Computed values

r2SCAN+rVV10//rev-vdW-DF2 predicts that the reaction AlH(CH3)2* → AlH(CH3)* + CH3* on Al-terminated θ-CuAl2(001) precovered with 6.8 I per nm² (1.46 nm² cell) (remark: the same calculation in rev-vdW-DF2 missed its lab check on clean surfaces' barriers; the surface itself rearranges; an adsorbed state may be short-lived) has an energy barrier for the surface reaction from the adsorbed initial state of 0.97 eV.
LAK with a full core hole on r2SCAN geometries predicts that an O atom (neighbours Ga at 1.82 Å (which has 4 O), Ga at 1.83 Å (4 O), Ga at 2.18 Å (5 O); 2.43 Å from the defect) at an O vacancy (charge +2; the missing O was bonded to 3 Ga; nearest metals Ga at 1.9 Å, Ga at 2.1 Å, Ga at 2.4 Å, Ga at 3.5 Å and Ga at 3.5 Å) in am-Ga2O3 (1 eV broadening applied, energy calibrant: measured ZnO peak) (remark: such values missed their lab check; a learned potential made the glass) has a photon energy at which the O K-edge absorption cross section first reaches 0.25 Mb of 531.83 eV, a centre of gravity of the oxygen K-edge X-ray absorption spectrum over 528–548 eV of 538.78 eV, a location of the 1st of 3 maxima in the O K-edge absorption cross-section of 534.5 eV, an O K-edge absorption peak energy (2nd of 3 peaks) of 537.6 eV and an energy position of peak 3 of 3 in the O K-edge absorption spectrum of 540.4 eV.